Calculated properties

formula & symmetry & system & theory & electron effective mass [m_0] \\
\hline
hexagonal YSeH & P6̄m2, no. 187 & - & revPBE & 0.27 \\
trigonal AlGa₃N₄ & P3m1, no. 156 & +1% biaxial strain in the (0001) plane & PBEsol & 0.21 \\